Calculated properties

Task: estimate the rev-vdW-DF2 result for the band of the bend of OH bonded to Si (the lower in wavenumber of 2 such; 2 modes per cell) at the reacting site before the step Al-O-H* + HfCl4 → Al-O-HfCl3* + HCl (earlier: AlMe3 monomer binds at O-H and loses Me as CH4, then H2O replaces the grafted group's Me with OH, releasing CH4 (twice)) on hydroxylated α-cristobalite SiO2(101) (single silanols, 4.9 OH/nm²) (1.6 nm² cell) (remark: not checked against measurements; less sure, as it couples to atoms that were held).
Answer: infrared intensity (per cell, field normal to the surface) 32 km/mol